First-principles data

At the r2SCAN+rVV10 level, hafnium(IV) telluride (P6_3/mmc, no. 194) shows a density of states within about 0.2 eV of the Fermi level of 0.174 states/eV per atom and an energy relative to the octahedral (1T) structure of 151.0 meV/atom.
According to MS2, rock-salt TiN (Fm-3m) has a density of states within about 0.2 eV of the Fermi level of 0.406 states/eV per atom and a mean Fermi velocity of 7.386 10⁵ m/s.
At the PBEsol level, TiTa (Pmm2) shows a density of states within about 0.2 eV of the Fermi level of 1.279 states/eV per atom.
According to WC, body-centered cubic wolfram (biaxial ε∥ = -3%, (001) plane) has a density of states within about 0.2 eV of the Fermi level of 0.486 states/eV per atom and a mean Fermi velocity of 8.305 10⁵ m/s.
At the r2SCAN+D3(BJ) level, TaWSe2Te2 (P3m1, no. 156) shows a density of states within about 0.2 eV of the Fermi level of 0.472 states/eV per atom.
At the PBE+D3(BJ) level, ScNbSe4 (P-6m2) shows a density of states within about 0.2 eV of the Fermi level of 1.041 states/eV per atom, an elastic constant C11 of 67.71 GPa, an elastic constant C12 of 77.75 GPa, an elastic constant C13 of 21.88 GPa, an elastic constant C33 of 48.64 GPa and an elastic constant C44 of 4.78 GPa.
At the PBEsol level, ordered Nb0.4Ta0.6C (R3m, no. 160) shows a density of states within about 0.2 eV of the Fermi level of 0.439 states/eV per atom.
At the PW91+U level, LaTiO2Te (P4/mmm, no. 123) shows a density of states within about 0.2 eV of the Fermi level of 0.345 states/eV per atom, a spin polarisation near the Fermi level of 68.27 % and a largest spin moment on one atom of 0.579 μB.
At the PBEsol level, CoNiSi2 (Pmm2, no. 25) (under +1.5% shear between [001] and [010]) shows a density of states within about 0.2 eV of the Fermi level of 0.410 states/eV per atom, a mean Fermi velocity of 3.635 10⁵ m/s, a spin polarisation near the Fermi level of -24.42 % and a largest spin moment on one atom of 0.283 μB.
According to PBE, IrMoO5 (Amm2) (+2.4% biaxial strain in the (001) plane) has a density of states within about 0.2 eV of the Fermi level of 0.310 states/eV per atom.
According to PBEsol, LuIn2Ga (P4/mmm, no. 123) has a density of states within about 0.2 eV of the Fermi level of 0.400 states/eV per atom, a mean Fermi velocity of 7.436 10⁵ m/s, a shear modulus (Hill average) of 31.60 GPa, a Young's modulus (Hill average) of 82.17 GPa, an elastic constant C11 of 110.6 GPa and an elastic constant C12 of 42.19 GPa.
According to LDA, InAlPBi (R3m, no. 160) (biaxial ε∥ = -3%, (0001) plane) (remark: doubtful) has a density of states within about 0.2 eV of the Fermi level of 0.026 states/eV per atom.
According to r2SCAN, Fe4Co3Ni (Cmmm) (+1.5% uniaxial strain along [010]) has a density of states within about 0.2 eV of the Fermi level of 0.772 states/eV per atom, a spin polarisation near the Fermi level of -65.50 % and a largest spin moment on one atom of 3.063 μB.
At the r2SCAN level, SnPb4CGe4 (R3m, no. 160) shows a density of states within about 0.2 eV of the Fermi level of 0.192 states/eV per atom.
At the PBEsol level, Ti2NbCN2 (Imm2, no. 44) shows a density of states within about 0.2 eV of the Fermi level of 0.367 states/eV per atom.
At the r2SCAN level, WGeSi (Cm, no. 8) (uniaxial [010] strain of +3%, laterally clamped) shows a density of states within about 0.2 eV of the Fermi level of 0.118 states/eV per atom, an energy relative to the unstrained cell of 16.61 meV/atom and a uniaxial stress, positive in tension of 12.17 GPa.
At the PBE level, Ni3Sn-type LaAl3 (P63/mmc) shows a density of states within about 0.2 eV of the Fermi level of 0.313 states/eV per atom.
At the PBE level, HfZrTiS6 (P3m1, no. 156) shows a density of states within about 0.2 eV of the Fermi level of 0.351 states/eV per atom.
At the r2SCAN level, rock-salt columbium carbide (Fm-3m, no. 225) (using the NbN cell parameters) shows a density of states within about 0.2 eV of the Fermi level of 0.334 states/eV per atom, a mean Fermi velocity of 8.770 10⁵ m/s, a shear modulus (Hill average) of 238.0 GPa, a Young's modulus (Hill average) of 590.4 GPa, an elastic constant C11 of 825.8 GPa and an elastic constant C12 of 155.1 GPa. Measurements on unstrained NbC (Fm-3m) find a Young's modulus of 580 GPa. Measurements on unstrained NbC (cubic, Fm-3m) find a shear modulus of 200 GPa (293 K). Measurements on unstrained NbC (rock salt, Fm-3m) find a C11 of 620 GPa (single crystal) and a C12 of 200 GPa (single crystal).
At the TPSS level, Ti2NbGe6 (C222, no. 21) (biaxial ε∥ = -3%, (010) plane) shows a density of states within about 0.2 eV of the Fermi level of 0.329 states/eV per atom, an energy relative to the unstrained cell of 33.65 meV/atom and a mean in-plane stress, positive in tension of -11.83 GPa.
At the PBE level, TiWO4 (Cmmm) shows a density of states within about 0.2 eV of the Fermi level of 0.624 states/eV per atom.
At the AM05 level, ordered TiSi0.5Ge0.5 (C2/m, no. 12) (under +3.6% shear between [001] and [010]) shows a density of states within about 0.2 eV of the Fermi level of 0.571 states/eV per atom, a mean Fermi velocity of 3.726 10⁵ m/s, an energy relative to the unstrained cell of 2.940 meV/atom and a shear stress of 1.867 GPa.
According to PBEsol, ordered Ta0.2Nb0.8N (R-3m, no. 166) has a density of states within about 0.2 eV of the Fermi level of 0.457 states/eV per atom.
According to PBE, TiNbN2 (P-6m2, no. 187) has a density of states within about 0.2 eV of the Fermi level of 0.475 states/eV per atom and a mean Fermi velocity of 3.559 10⁵ m/s.